Calculated properties

RPBE run on Cu/Co(0001) (single Cu adatom, 0.25 ML Cl) (remark: a lower site may have been missed; the adatom is metastable, as it's lower once it enters or rearranges the surface; the added element's arrangement is assumed) finished: shortest adatom–Co bond length at the global-minimum site = 2.38 angstrom, height h at the preferred adsorption site, above the top atom of the clean surface = 0.04 angstrom, q_Bader at the most stable adsorption site = 0.08 e, Hirshfeld spin moment (absolute value) of the adsorbed atom at its global-minimum adsorption site = 0.09 μ_B
GGA-PBEsol run on a single Co adatom on Cu(111) with Co in a quarter of its top layer (remark: the added element's arrangement is assumed) finished: shortest adatom–Co bond length at the global-minimum site = 2.06 angstrom, height h at the preferred adsorption site, above the top atom of the clean surface = 1.62 angstrom, q_Bader at the most stable adsorption site = 0.14 e, Hirshfeld spin moment (absolute value) of the adsorbed atom at its global-minimum adsorption site = 2.15 μ_B
r2SCAN+rVV10 run on a single Au adatom on bare CoSi2(111), ending in a Si-Co-Si trilayer finished: adatom–Co bond length (shortest) at the lowest-barrier diffusion transition state = 2.43 angstrom, transition-state height above the clean surface's topmost atom, for the lowest-barrier hop = 1.61 angstrom, Bader charge at the saddle point of the lowest-barrier hop = -0.27 e, adatom local spin magnetic moment, magnitude, by Hirshfeld analysis at the saddle of the minimum-barrier hop = 0.00 μ_B